r2SCAN run on amorphous InGaZnO4 of low density (4.75 g/cm³), In atom (bonded to 5 O; 2.75 Å from the defect) at an O vacancy holding two H (charge +2; as one H on metal and a hydroxyl; the missing O was bonded to 1 Ga and 2 Zn; nearest metals Ga at 1.8 Å, Zn at 2.5 Å, Zn at 2.8 Å, In at 3.1 Å and Ga at 3.7 Å) (remark: such values missed their lab check, which had only other elements; a learned potential made the glass) finished: QCC C_Q for In-115 = 198 MHz, electric field gradient asymmetry parameter = 0.63